We ran DFT (r2SCAN) on a Ga atom (bonded to 4 O; 3.84 Å from the defect) at interstitial H (charge -1; as H on metal; nearest metals In at 1.9 Å, In at 2.1 Å, Ga at 3.1 Å, Ga at 3.1 Å and Zn at 3.4 Å) in amorphous InGaZnO4 of low density (5.24 g/cm³) (remark: such values missed their lab check; a learned potential made the glass; usually not the lowest form at this charge) and found that its ⁷¹Ga NMR quadrupolar coupling parameter C_Q is 15.4 MHz and its electric field gradient asymmetry parameter is 0.42. When a Ga atom (bonded to 4 O; 3.46 Å from the defect) at an O vacancy holding one H (charge -1; as H on metal; the missing O was bonded to 1 In, 1 Ga and 1 Zn; nearest metals In at 2.0 Å, Zn at 2.1 Å, Ga at 2.6 Å, Ga at 3.2 Å and Zn at 3.5 Å) in amorphous indium gallium zinc oxide with an atomic ratio of In:Ga:Zn = 1:2:1 is calculated with DFT (r2SCAN) (remark: such values missed their lab check; a learned potential made the glass; metals trap two of the electrons, and in HSE06 such forms are almost never as stable as charge +1; includes a lasting rearrangement of the glass), the ⁷¹Ga NMR quadrupolar coupling parameter C_Q is 18.8 MHz and the electric field gradient asymmetry parameter is 0.62.